{"formula": "β-Si3N4(0001) slab with 6.0 NH2 and 6.0 NH surface sites per nm²", "case": "reaction N-H* + N-Zr(NMe2)3* → (N)2Zr(NMe2)2* + HNMe2 (later ligand exchange; following N-H* + Zr(NMe2)4 → N-Zr(NMe2)3* + HNMe2; the grafted Zr is bonded to one NH and one NH2 of the surface), 1.50 nm² cell", "xc": "rev-vdW-DF2//r2SCAN+rVV10", "remark": "r2SCAN+rVV10 missed its lab check on barriers; may be largely strain", "activation energy [eV]": 0.62, "activation barrier for the reverse reaction, starting from the adsorbed products [eV]": 0.62, "maximum rise in energy from any state to a later one on the full reaction and desorption profile [eV]": 0.65}